{"formula": "CrB-type YSi", "case": "unit cell chosen so that c < a < b", "expt.": "a = 4.25, c = 3.83 Å (on the paper's own axes)", "xc": "GGA-PBEsol", "cell length a [Å]": 4.232, "cell length b [Å]": 10.459, "unit cell dimension c [Å]": 3.807}
{"formula": "fcc Ca", "sg": "Fm-3m", "expt.": "a = 5.588 Å (ccp, 298 K, average of several determinations)", "xc": "RPBE", "cell length a [Å]": 5.621}
{"formula": "polar orthorhombic HfO₂ (space group 29) with cation-site Ni at 9.38% and compensating O vacancies on 4.69% of the O sublattice", "case": "zero external stress, random alloy modelled by one Hf₂₉Ni₃O₆₁ SQS", "xc": "r²SCAN", "remark": "not checked against measurements", "cell length a [Å]": 5.211, "b-axis lattice constant [Å]": 5.024, "c-axis length [Å]": 5.060}
{"formula": "anatase TiO2 with 1 Sr for Ti and 2 interstitial H in 8 formula units", "case": "lowest arrangement found, stress-free, space group P2, the ideal anatase cell's axes a ≤ b", "xc": "r²SCAN+rVV10", "remark": "not checked against measurements", "a-axis length [Å]": 3.755, "b-axis length [Å]": 3.755, "cell length c [Å]": 10.644, "Vf.u. [Å³]": 37.51, "largest departure of a unit-cell angle from 90° [degrees]": 1.0}